Calculated properties

[r²SCAN+rVV10] As16S17 (P1), (10-1) surface: surface energy per unit area = 0.2 J/m²
[r²SCANh] Y2Mo2O7 (Fd-3m): calculated smallest valence-to-conduction band separation at the same k-point = 0.92 eV, crystallographic density Dx = 5.93 g/cc, energy above the lowest-energy combination of other phases = 23 meV per atom
[r²SCAN] Sc2ZrN2 (Immm): crystallographic density Dx = 4.88 g/cc, energy above the lowest-energy combination of other phases = 70 meV per atom, electronic density of states at the Fermi level N(EF) = 0.51 per eV per atom
[MPB, on r²SCAN with the gap of HSE06] bixbyite In2O3: minimum pitch between two waveguides at 633 nm = 1108 nm
[r²SCAN+rVV10] Y2HfS5 (Pnma): formation energy from the elements = -2.2 eV/atom
[r²SCAN] TaGe2 (P6_222): intermediate principal plasma energy normalized to the largest = 0.98, flat-surface solar absorptance = 44 %, visible light transmission (VLT) at 10 nm film thickness = 12 %, localized surface plasmon resonance quality factor −ε1/ε2 at 633 nm = 0.00, R(633 nm) = 55 %, reflectance difference between polarizations at 633 nm = 4 points
[r²SCAN+rVV10] Pa3Au4Zn2 (C2/m), (40-1) surface: electron work function = 3.8 eV
[r²SCAN+rVV10] NbW5 (Cmmm), (131) surface: surface energy per unit area = 3.7 J/m²